An ordered monolayer of the thiol C18H38S (R-SH → RS* + H*, R = octadecyl, H* on a surface anion) on Al2O3(0001) (α phase, clean surface) was studied in optB88-vdW on rev-vdW-DF2 geometries (remark: this kind of calculation missed its lab check), where its packing density with the lowest energy per molecule (out of 2.56, 3.41 and 5.11) equals 3.41 molecules/nm².

An ordered monolayer of the thiol C10H5F17S (R-SH → RS* + ½ H2, R = 1H,1H,2H,2H-perfluorodecyl) on bare Re(0001) was studied in BEEF-vdW on rev-vdW-DF2 geometries (remark: this kind of calculation missed its lab check), where its packing density with the lowest energy per molecule (out of 2.54, 3.05 and 3.81) equals 3.05 molecules/nm².

Within r2SCAN+rVV10 on rev-vdW-DF2 geometries, an ordered monolayer of the amine C4H11N (R-NH2 → RNH2*, R = butyl) on bare Ru(10-10) (remark: this kind of calculation missed its lab check) is found to have a packing density with the lowest energy per molecule (out of 3.49 and 4.36) of 3.49 molecules/nm².

An ordered monolayer of the sulfonic acid C8H18O3S (R-SO3H → RSO3* + H*, R = octyl, H* on a surface anion) on bare rutile TiO2(110) was studied in rev-vdW-DF2 (remark: this kind of calculation missed its lab check; sensitive to the slab's thickness; at one density or more, not every molecule is bonded to the surface; at one density or more, protons moved, so the layer isn't quite the equation's product), where its packing density with the lowest energy per molecule (out of 2.61, 3.49 and 5.23) equals 2.61 molecules/nm².

An ordered monolayer of the sulfonic acid C4H10O3S (R-SO3H → RSO3* + H*, R = butyl, H* on a surface anion) on bare tetragonal SrTiO3(001), TiO2-ended was studied in BEEF-vdW on rev-vdW-DF2 geometries (remark: this kind of calculation missed its lab check), where its packing density with the lowest energy per molecule (out of 2.2, 3.3 and 4.95) equals 3.30 molecules/nm².

Within r2SCAN+rVV10 on rev-vdW-DF2 geometries, an ordered monolayer of the alcohol C8H18O (R-OH → RO* + ½ H2, R = octyl) on bare Mo(110) (remark: this kind of calculation missed its lab check) is found to have a packing density with the lowest energy per molecule (out of 3.58, 4.09 and 4.77) of 3.58 molecules/nm².

Within optB88-vdW on rev-vdW-DF2 geometries, an ordered monolayer of the phosphonic acid C6H2F5O3P (R-PO(OH)2 → RPO3H* + H*, R = pentafluorophenyl, H* on a surface anion) on unmodified ZrO2(-111) in the monoclinic phase (remark: this kind of calculation missed its lab check; at one density or more, protons moved, so the layer isn't quite the equation's product) is found to have a packing density with the lowest energy per molecule (out of 2.25 and 3.38) of 2.25 molecules/nm².